First-principles data

Cu5Si (space group P4/mmm, #123)
functional: r2SCAN meta-GGA
reflectivity (450 nm): 63 %
reflectivity (550 nm): 68 %
reflectivity (633 nm): 70 %
reflectivity (650 nm): 71 %

CaCu3P2 (space group C2/m, #12)
functional: r2SCAN meta-GGA
imaginary part of the dielectric constant due to interband transitions at 0.5 eV: 22
imaginary part of the dielectric constant due to interband transitions at 0.75 eV: 11
imaginary part of the dielectric constant due to interband transitions at 1 eV: 13
imaginary part of the dielectric constant due to interband transitions at 1.25 eV: 13
imaginary part of the dielectric constant due to interband transitions at 1.5 eV: 14
imaginary part of the dielectric constant due to interband transitions at 2 eV: 13

Ni2VSn (space group C2/m)
functional: r2SCAN meta-GGA
number of 3d electrons per nickel atom in filled states: 8.9
barycentre of the filled part of the Ni 3d band referenced to the Fermi energy: -2.20 eV
number of 3d electrons per vanadium atom in filled states: 3.9
barycentre of the filled part of the V 3d band referenced to the Fermi energy: -2.11 eV
number of 5s electrons per tin atom in filled states: 1.4
barycentre of the filled part of the Sn 5s band referenced to the Fermi energy: -9.11 eV

Ti2InAl (space group P4/mmm, #123)
functional: r2SCAN meta-GGA
magnetic moment per atom: 0.0 μ_B/atom

FrNiInF6 (space group Imma, #74)
functional: r2SCAN+U shifted to the HSE06 gap
long-wavelength refractive index: 1.52
optical dielectric constant: 2.31
n at 589 nm: 1.53
double refraction at long wavelengths: 0.016
birefringence at a wavelength of 589 nm: 0.017
Abbe number (νd): 67

Ba7Pd2In2 (space group Cmmm, #65)
functional: r2SCAN meta-GGA
remark: elastically unstable
C44: 9.3 GPa
C55: -9.6 GPa
C66: 9.0 GPa

RbRhF6 (space group R-3, #148)
functional: r2SCAN meta-GGA
electron effective mass in the ab plane: 35 m_0
electron effective mass along [001]: 46 m_0

Hf6FeRu5 (space group Immm, #71)
functional: r2SCAN meta-GGA
average Bader volume of Hf: 13.0 Å3
average Bader volume of Fe: 16.6 Å3
average Bader volume of Ru: 21.1 Å3

U2Ta6O19 (space group Cmcm, #63)
functional: r2SCAN+U
computed direct gap Eg^dir: 1.48 eV
bandgap calculated with spin–orbit coupling (SOC): 1.30 eV

ZrVAl (space group P4mm, #99)
functional: r2SCAN meta-GGA
imaginary part of the dielectric constant due to interband transitions at 3 eV: 20
imaginary part of the dielectric constant due to interband transitions at 5 eV: 8.1

C16H11NO2 (space group P-1, #2)
functional: r2SCAN+rVV10
effective mass of holes at 3° to the a-axis: 1.9 m_0
hole band mass in a direction inclined at 6° to [001]: 4.4 m_0
hole effective mass mh* at 2° from the b* axis: 20 m_0

PbSbO2At (space group Cmcm, #63)
functional: r2SCAN meta-GGA
number of 6s electrons per lead atom in filled states: 1.9
mean energy of the filled lead 6s states measured from the valence band edge: -6.92 eV
number of 6p electrons per lead atom in filled states: 1.1
mean energy of the filled lead 6p states measured from the valence band edge: -3.42 eV
number of 5s electrons per antimony atom in filled states: 1.6
mean energy of the filled antimony 5s states measured from the valence band edge: -7.05 eV

GdIn (space group Pmmm, #47)
functional: r2SCAN meta-GGA
avg. Im ε_inter for λ from 800 to 2500 nm: 26

Pt2RhSi (space group C2/m, #12)
functional: r2SCAN meta-GGA
intraband plasma frequency: 3.36 eV
Fermi-surface rms average of vF: 2.91 ×10⁵ m/s
λ × ρ0: 14.0 ×10⁻¹⁶ Ω m²
lowest plasma frequency ωp: 2.98 eV
largest principal value of ωp: 3.60 eV
product of resistivity and electron mean free path along the most favourable axis: 11.8 ×10⁻¹⁶ Ω m²

Cs2RbCrO4 (space group C2, #5)
functional: r2SCAN+U
average Bader volume of Cs: 36.6 Å3
average Bader volume of Rb: 27.9 Å3
average Bader volume of Cr: 7.9 Å3
average Bader volume of O: 18.6 Å3

La5GeS5 (space group C2/m, #12)
functional: r2SCAN+rVV10
imaginary part of the dielectric constant due to interband transitions at 0.5 eV: 1.6
imaginary part of the dielectric constant due to interband transitions at 0.75 eV: 2.9
imaginary part of the dielectric constant due to interband transitions at 1 eV: 2.7
imaginary part of the dielectric constant due to interband transitions at 1.25 eV: 4.0
imaginary part of the dielectric constant due to interband transitions at 1.5 eV: 4.6
imaginary part of the dielectric constant due to interband transitions at 2 eV: 3.6